Computed values

We ran r2SCAN+rVV10 on one Ne atom in MgSiO3 with an amorphous structure (at one cell's lowest site, centred 2.33 Å from the nearest atom of the undisturbed glass, closest contact Ne to O 2.54 Å, at rest) (remark: a learned potential made the glass) and found that its Bader charge of Ne is -0.04 e, its largest displacement of an atom of the glass is 0.21 Å and its strain energy of the glass is 0.06 eV.